DFT results

We ran HSE06 hybrid DFT on zircon-type YbAsO₄ and found that its shear modulus (Hill average) is 69.91 GPa, its Young's modulus (Hill average) is 182.9 GPa, its elastic constant C11 is 276.0 GPa, its elastic constant C12 is 53.07 GPa, its elastic constant C13 is 110.7 GPa and its elastic constant C33 is 364.4 GPa.